{"formula": "a-InGaZnO₄ at a low density of 4.75 g/cm³", "case": "In atom (bonded to 5 O; to 6 O without the defect; 2.42 Å from the defect) at an O vacancy (charge +2; the missing O was bonded to 2 In and 1 Zn; nearest metals In at 2.2 Å, Zn at 2.3 Å, In at 2.4 Å, Ga at 3.2 Å and In at 3.5 Å)", "xc": "DFT (r2SCAN)", "remark": "not checked against measurements; a learned potential made the glass; includes a lasting rearrangement of the glass; without the cell's charged background, about 0.2 eV higher per unit of positive charge; with the core hole its sign may differ", "initial-state In 1s binding-energy shift (relative to its element's mean in the defect-free film) [eV]": 0.08, "initial-state In 1s binding-energy shift (relative to the same atom without the defect) [eV]": 0.28}